First-principles data

H2P2ZrO6 (P-3m1, no. 164) was studied in SevenNet-l3i5+D3(BJ) (machine-learned potential), where its enthalpy of formation equals -2.1 eV per atom.
ScO2 (P-1) was studied in r2SCAN+D3(BJ), where its volume equals 11 Å³/atom.
SnZnS2 (R-3m) was studied in r2SCAN, where its volume equals 20 Å³/atom.
CaPdF6 (Fm-3m) (+3% biaxial strain in the (111) plane, other dimensions held) was studied in vdW-DF-cx, where its energy relative to the unstrained structure equals 10.96 meV per atom and its half-trace of the in-plane stress tensor (compression negative) equals 3.049 GPa.